- WC(11-20) [P-6m2]/Co(111) [Fm-3m]: r²SCAN+rVV10 work of separation 4.51 J/m², shortest distance across 1.94 Å, contact potential -0.462 eV
- CdS(11-20) [P63mc]/YN(100) [Fm-3m]: r²SCAN+rVV10 work of separation 0.727 J/m², shortest distance across 2.42 Å, interface dipole 1.83 eV
- bilayer ThTe2: r²SCAN+rVV10 (remark: this method failed a lab check: work of separation) work of separation 0.229 J/m²
- Ni(001) on Ta2O5(111) (B-type pentoxide type): r²SCAN+rVV10 (remark: this method failed a lab check: a work of adhesion's change between two substrates) work of separation 1.62 J/m², work of adhesion (at most twice the metal's surface energy) 1.62 J/m², contact angle 116 degrees
- R-3m RbLaO2(10-11) on P-3m1 Pr2O2S(0001), fit 2: r²SCAN+rVV10 work of separation 0.805 J/m², shortest distance across 2.36 Å, interface dipole -2.23 eV
- Rb2PtS2(011) [Immm]/AlP(110) [F-43m]: r²SCAN+rVV10 work of separation 0.294 J/m², shortest distance across 3.35 Å, interface dipole -1.74 eV
- CdZnTe2(100) [P-4m2] [zincblende (110)]/InGaP2(112) [P-4m2] [zincblende (110)]: r²SCAN+rVV10 work of separation 0.557 J/m², shortest distance across 2.27 Å, interface dipole -0.413 eV
- CuPd(110) on MgWO4(010) (wolframite type): r²SCAN+rVV10 (remark: this method failed a lab check: a work of adhesion's change between two substrates) work of separation 0.860 J/m², work of adhesion (at most twice the metal's surface energy) 0.860 J/m², contact angle 124 degrees